a-InGaZnO₄ (cooling rate 270 K/ps), O atom (bonded to 1 In, 1 Ga and 1 Zn; 3.78 Å from the defect) at interstitial H (charge -1; as a hydroxyl; nearest metals In at 2.7 Å, In at 2.8 Å, Ga at 3.2 Å, In at 3.5 Å and Zn at 3.5 Å); r2SCAN (remark: such values missed their lab check; a learned potential made the glass; it may ionize in a larger cell; metals trap two of the electrons, and in HSE06 such forms are almost never as stable as charge +1); electric quadrupole coupling constant C_Q of the O-17 nucleus 4.49 MHz; asymmetry parameter η of the electric field gradient tensor 0.85